- tetragonal Mo5Si3 (space group I4/mcm), (100) surface: PBE surface energy per unit area 2.39 J m⁻²
- HfV2 (space group I41/amd), (110) facet: r2SCAN surface energy per unit area 2.36 J m⁻²
- CaMgSi (space group Pnma), (101) surface: r2SCAN surface energy per unit area 0.91 J m⁻²
- CuScS2 (space group P3m1), (11-20) surface: r2SCAN+rVV10 surface energy per unit area 0.90 J m⁻²
- MgInF3 (space group Pm-3m), (100) facet, same facet, different termination: r2SCAN+rVV10 surface energy per unit area 0.52 J m⁻²
- AcCo (space group Cmcm), (010) facet, spin-restricted: PBE surface energy per unit area 0.34 J m⁻²
- BaUO4 (barium uranate) (space group I41/a), (001) facet: r2SCAN+rVV10 (remark: perhaps lowered by a distortion) surface energy per unit area 0.41 J m⁻²
- Ca6InSbO2 (space group Fm-3m), (100) facet: r2SCAN surface energy per unit area 0.92 J m⁻²